Calculated properties

Q: What does r2SCAN meta-GGA give for C1 Ge2 Ru2 Sr2 [C2/m, #12]?
A: The Im ε_inter at ħω = 3 eV is 10 and the Im ε_inter at ħω = 5 eV is 5.9.

Task: estimate the r2SCAN meta-GGA result for Zr3Co2PtAl3 [P-62m].
Answer: Im ε_inter at ħω = 3 eV 15 and Im ε_inter at ħω = 5 eV 9.9

Q: What does r2SCAN meta-GGA give for As1 C2 Sn1 Ti4 [P-6m2, #187]?
A: The Im ε_inter at ħω = 3 eV is 16 and the Im ε_inter at ħω = 5 eV is 12.

Task: estimate the r2SCAN meta-GGA result for Y3AlGe3 [Cmcm].
Answer: Im ε_inter at ħω = 3 eV 16 and Im ε_inter at ħω = 5 eV 9.8

Task: estimate the r2SCAN meta-GGA result for Au1 Ga1 La4 N1 [Cmcm, #63].
Answer: Im ε_inter at ħω = 3 eV 7.7 and Im ε_inter at ħω = 5 eV 5.9

Task: estimate the r²SCAN+rVV10 result for Bi1 Sn1 [P4/nmm, #129].
Answer: Im ε_inter at ħω = 0.5 eV 30, Im ε_inter at ħω = 0.75 eV 27, Im ε_inter at ħω = 1 eV 26, Im ε_inter at ħω = 1.25 eV 29, Im ε_inter at ħω = 1.5 eV 37 and Im ε_inter at ħω = 2 eV 29

Q: What does r2SCAN meta-GGA give for As1 Ca1 Ni1 [I4_1md, #109]?
A: The Im ε_inter at ħω = 0.5 eV is 11, the Im ε_inter at ħω = 0.75 eV is 12, the Im ε_inter at ħω = 1 eV is 15, the Im ε_inter at ħω = 1.25 eV is 16, the Im ε_inter at ħω = 1.5 eV is 19 and the Im ε_inter at ħω = 2 eV is 11.

Task: estimate the r2SCAN meta-GGA result for Pt3 Yb5 [P6_3/mcm, #193].
Answer: Im ε_inter at ħω = 0.5 eV 60, Im ε_inter at ħω = 0.75 eV 47, Im ε_inter at ħω = 1 eV 39, Im ε_inter at ħω = 1.25 eV 30, Im ε_inter at ħω = 1.5 eV 26 and Im ε_inter at ħω = 2 eV 23

Task: estimate the r2SCAN meta-GGA result for Ga4 La1 Ni2 Ru1 [R-3m, #166].
Answer: Im ε_inter at ħω = 3 eV 11 and Im ε_inter at ħω = 5 eV 9.4

Q: What does r2SCAN meta-GGA give for Rh5 Sn1 Zn4 [P4/mmm, #123]?
A: The Im ε_inter at ħω = 3 eV is 11 and the Im ε_inter at ħω = 5 eV is 5.3.

Task: estimate the r2SCAN meta-GGA result for Cu1 Pd1 Sc1 Zr1 [F-43m, #216].
Answer: Im ε_inter at ħω = 0.5 eV 100, Im ε_inter at ħω = 0.75 eV 48, Im ε_inter at ħω = 1 eV 22, Im ε_inter at ħω = 1.25 eV 14, Im ε_inter at ħω = 1.5 eV 12 and Im ε_inter at ħω = 2 eV 7.4

Task: estimate the r2SCAN meta-GGA result for Cu4 Ga4 La3 [Immm, #71].
Answer: Im ε_inter at ħω = 0.5 eV 81, Im ε_inter at ħω = 0.75 eV 55, Im ε_inter at ħω = 1 eV 39, Im ε_inter at ħω = 1.25 eV 25, Im ε_inter at ħω = 1.5 eV 18 and Im ε_inter at ħω = 2 eV 11

Q: What does r²SCAN+rVV10 give for Co1 La5 Sb2 [Pbam, #55]?
A: The Im ε_inter at ħω = 0.5 eV is 61, the Im ε_inter at ħω = 0.75 eV is 40, the Im ε_inter at ħω = 1 eV is 29, the Im ε_inter at ħω = 1.25 eV is 16, the Im ε_inter at ħω = 1.5 eV is 12 and the Im ε_inter at ħω = 2 eV is 15.

Task: estimate the r2SCAN meta-GGA result for Mg7Zn2Al2 [C2/m].
Answer: Im ε_inter at ħω = 3 eV 5.4 and Im ε_inter at ħω = 5 eV 1.0

Q: What does r²SCAN+rVV10 give for La6P5S [C2/m]?
A: The Im ε_inter at ħω = 0.5 eV is 0.35, the Im ε_inter at ħω = 0.75 eV is 0.11, the Im ε_inter at ħω = 1 eV is 0.05, the Im ε_inter at ħω = 1.25 eV is 0.42, the Im ε_inter at ħω = 1.5 eV is 3.2 and the Im ε_inter at ħω = 2 eV is 6.7.

Q: What does r2SCAN meta-GGA give for Ni1 S3 Y4 [P2/c, #13]?
A: The Im ε_inter at ħω = 3 eV is 6.2 and the Im ε_inter at ħω = 5 eV is 6.4.